{"formula": "amorphous InZnO_x (In/Zn = 2/1)", "case": "O atom (bonded to 3 In and 1 Zn; 2.84 Å from the defect) at an O vacancy holding one H (charge +1; as H on metal; the missing O was bonded to 2 In and 1 Zn; nearest metals Zn at 1.8 Å, In at 2.1 Å, In at 2.6 Å, In at 3.7 Å and Zn at 3.8 Å)", "xc": "r2SCAN meta-GGA", "remark": "not checked against measurements; a learned potential made the glass; includes a lasting rearrangement of the glass; without the cell's charged background, about 0.2 eV higher per unit of positive charge; with the core hole its sign may differ", "initial-state O 1s binding-energy shift (relative to its element's mean in the defect-free film) [eV]": 0.08, "initial-state O 1s binding-energy shift (relative to the same atom without the defect) [eV]": -0.07}
{"formula": "amorphous In-Ga-Zn oxide (In:Ga:Zn = 2:3:1)", "case": "O atom (bonded to 1 In and 2 Ga; 3.78 Å from the defect) at an O vacancy holding one H (charge +1; as H on metal; the missing O was bonded to 2 In and 2 Ga; nearest metals Ga at 1.9 Å, Ga at 2.4 Å, In at 2.4 Å, In at 2.8 Å and In at 3.4 Å)", "xc": "r2SCAN meta-GGA", "remark": "not checked against measurements; a learned potential made the glass; without the cell's charged background, about 0.2 eV higher per unit of positive charge; with the core hole its sign may differ", "initial-state O 1s binding-energy shift (relative to its element's mean in the defect-free film) [eV]": -0.71, "initial-state O 1s binding-energy shift (relative to the same atom without the defect) [eV]": -0.08}
{"formula": "amorphous form of Ga2O3", "case": "O atom (bonded to 3 Ga; 2.58 Å from the defect) at an O vacancy (charge 0; the missing O was bonded to 3 Ga; nearest metals Ga at 1.4 Å, Ga at 1.7 Å, Ga at 2.3 Å, Ga at 3.0 Å and Ga at 3.6 Å)", "xc": "r2SCAN meta-GGA", "remark": "not checked against measurements; a learned potential made the glass; with the core hole its sign may differ", "initial-state O 1s binding-energy shift (relative to its element's mean in the defect-free film) [eV]": 0.17, "initial-state O 1s binding-energy shift (relative to the same atom without the defect) [eV]": -0.21}
{"formula": "amorphous InGaZnO_x (In/Ga/Zn molar ratio 1/3/6)", "case": "O atom (bonded to 1 In, 1 Ga and 2 Zn; 2.70 Å from the defect) at interstitial H (charge -1; as H on metal; nearest metals Zn at 1.7 Å, Ga at 1.9 Å, Ga at 2.8 Å, In at 2.8 Å and Zn at 2.9 Å)", "xc": "r2SCAN meta-GGA", "remark": "not checked against measurements; a learned potential made the glass; usually not the lowest form at this charge; without the cell's charged background, about 0.2 eV higher per unit of positive charge; with the core hole its sign may differ", "initial-state O 1s binding-energy shift (relative to its element's mean in the defect-free film) [eV]": -0.08, "initial-state O 1s binding-energy shift (relative to the same atom without the defect) [eV]": -0.18}
{"formula": "amorphous InZnO_x (In/Zn = 1/2)", "case": "O atom (bonded to 1 In and 3 Zn; 2.64 Å from the defect) at an O vacancy with two H 4.1 and 4.2 Å away (charge 0; as two H on metals; the missing O was bonded to 4 In; the metals nearest to the vacant site are In at 2.3 Å, In at 2.6 Å, In at 2.6 Å, In at 2.8 Å and Zn at 3.0 Å)", "xc": "r2SCAN meta-GGA", "remark": "not checked against measurements; a learned potential made the glass; with the core hole its sign may differ", "initial-state O 1s binding-energy shift (relative to its element's mean in the defect-free film) [eV]": 0.03, "initial-state O 1s binding-energy shift (relative to the same atom without the defect) [eV]": -0.24}
{"formula": "amorphous GaZnO_x (Ga/Zn = 2/1)", "case": "O atom (neighbours Ga at 1.85 Å (which has 4 O), Ga at 1.86 Å (4 O), Ga at 1.98 Å (4 O)), quenched structure 7, no defects", "xc": "r2SCAN meta-GGA", "remark": "not checked against measurements; a learned potential made the glass", "initial-state O 1s binding-energy shift (relative to its element's mean in the defect-free film) [eV]": 0.58}
{"formula": "amorphous InGaZnO_x (In/Ga/Zn molar ratio 3/1/2)", "case": "O atom (bonded to 2 In and 2 Zn; to 3 In and 1 Zn without the defect; 2.58 Å from the defect) at an O vacancy holding two H (charge 0; as two H on metals; the missing O was bonded to 4 In; nearest metals In at 2.1 Å, In at 2.2 Å, In at 2.5 Å, In at 2.5 Å and Ga at 3.6 Å)", "xc": "r2SCAN meta-GGA", "remark": "not checked against measurements; a learned potential made the glass; with the core hole its sign may differ", "initial-state O 1s binding-energy shift (relative to its element's mean in the defect-free film) [eV]": 0.03, "initial-state O 1s binding-energy shift (relative to the same atom without the defect) [eV]": 0.13}
{"formula": "amorphous InGaZnO4 of low density (5.24 g/cm³)", "case": "O atom (bonded to 2 In and 1 Ga; 3.11 Å from the defect) at an O vacancy with one H 2.4 Å away (charge -1; as H on metal; the missing O was bonded to 1 Ga and 2 Zn; the metals nearest to the vacant site are Zn at 1.5 Å, Ga at 1.6 Å, Zn at 1.6 Å, Zn at 3.5 Å and Ga at 3.6 Å)", "xc": "r2SCAN meta-GGA", "remark": "not checked against measurements; a learned potential made the glass; metals trap two of the electrons, and in HSE06 such forms are almost never as stable as charge +1; without the cell's charged background, about 0.2 eV higher per unit of positive charge; with the core hole its sign may differ", "initial-state O 1s binding-energy shift (relative to its element's mean in the defect-free film) [eV]": -0.65, "initial-state O 1s binding-energy shift (relative to the same atom without the defect) [eV]": -0.03}